1. substitutional Cu on the Si sublattice at the Σ5 (310)/[001] STGB in fluorite NiSi2, Si substitutional site, 2.7 Å off the boundary plane, 1 solute/0.92 nm²: r²SCAN (remark: not checked against measurements) energy of the segregated solute minus that of the solute on a substitutional site in bulk NiSi2 0.65 eV